1. monoclinic AlNbO4 (C2/m, #12), +3% uniaxial deformation along [010]: PBE0+SOC calculated direct band gap 6.023 eV
2. Sr2IrH5 (I4mm, #107): evGW@r2SCAN calculated direct band gap 1.811 eV
3. Sc2InAl2N5 (C2/m, #12), (001) biaxial strain, ε = +2%: HSE06 hybrid DFT calculated direct band gap 3.158 eV
4. Pb3Zn2Se5 (R3m, #160), in the Pb3Zn2S5 lattice: r2SCAN+rVV10 calculated direct band gap 0.824 eV